First-principles data

* ordered In0.75Ga0.25Se0.5S0.5 (space group P3m1), Ge substituting for In (next to 1 Ga and 3 S), Ge doping level: 16.7%: PBE+D3(BJ) (remark: doubtful) net spin moment of the cell 0.260 μB, largest spin moment on one atom 0.054 μB
* CsRbSnI6 (space group F-43m), Nb substituting for Sn, sublattice concentration 1/4: GGA-PBEsol (remark: doubtful: the moment doesn't fit the electron count, so bands are partly filled on this k-mesh) net spin moment of the cell 0.717 μB, largest spin moment on one atom 0.367 μB
* ordered AlP0.5As0.5 (space group P3m1), neutral As monovacancy, cell size N_atoms = 36: PBE+D4 (remark: doubtful: the moment doesn't fit the electron count, so bands are partly filled on this k-mesh) net spin moment of the cell 0.720 μB, largest spin moment on one atom 0.150 μB
* In3P2As (space group Cm), neutral As monovacancy, cell size N_atoms = 30: GGA-PBE (remark: doubtful) net spin moment of the cell 0.237 μB, largest spin moment on one atom 0.027 μB
* alpha-Si3N4, neutral N monovacancy (site 4 of 4), cell size N_atoms = 28: PBE+D4 net spin moment of the cell 1 μB, largest spin moment on one atom 0.270 μB
* GaS (space group P63mc), P substituting for S (site 1 of 4), 1 in 24: r²SCAN+D4 (remark: doubtful) net spin moment of the cell 0.122 μB, largest spin moment on one atom 0.033 μB
* ordered Ge2.5Si0.5N4 (space group I-4), neutral N self-interstitial, cell size N_atoms = 28: GGA-PBE net spin moment of the cell 1 μB, largest spin moment on one atom 0.181 μB
* InAl3Ga2N6 (space group Cm), Eu substituting for In, sublattice concentration 1/4: HSE03 net spin moment of the cell 6 μB, largest spin moment on one atom 5.840 μB
* Mg3ZnSn2O8 (space group R-3m), Al substituting for Sn, 1 in 4: GGA-PBEsol net spin moment of the cell 0.998 μB, largest spin moment on one atom 0.111 μB
* ZrSn2S4Se2 (space group P3m1), neutral Sn self-interstitial, cell size N_atoms = 36: PBE+D3(BJ) (remark: doubtful) net spin moment of the cell 0.441 μB, largest spin moment on one atom 0.051 μB
* C15b Laves phase MgCu4Sn, Ti substituting for Mg, sublattice concentration 1/4: GGA-PBE (remark: doubtful) net spin moment of the cell 0.815 μB, largest spin moment on one atom 0.653 μB
* ordered LiTa0.5Nb0.5O3 (space group R3), neutral Ta monovacancy, cell size N_atoms = 40: LAK net spin moment of the cell 5 μB, largest spin moment on one atom 0.903 μB
* ordered GaSe0.5S0.5 (space group P-6m2), Cl substituting for S, sublattice concentration 1/8: LDA (remark: doubtful: the moment doesn't fit the electron count, so bands are partly filled on this k-mesh) net spin moment of the cell 0.657 μB, largest spin moment on one atom 0.037 μB
* In5GaSe6, neutral antisite Ga on the Se sublattice (site 5 of 6) in a sheet, cell size N_atoms = 36: r²SCAN net spin moment of the cell 1 μB, largest spin moment on one atom 0.123 μB
* TiVO3 (space group R3c), Zr substituting for Ti, sublattice concentration 1/8: GGA-PBE net spin moment of the cell 0.000 μB, largest spin moment on one atom 1.855 μB
* Pb2ZnO3 (space group P4mm), Ag substituting for Zn (site 1 of 2), sublattice concentration 1/4: optB88-vdW (remark: doubtful) net spin moment of the cell 0.373 μB, largest spin moment on one atom 0.135 μB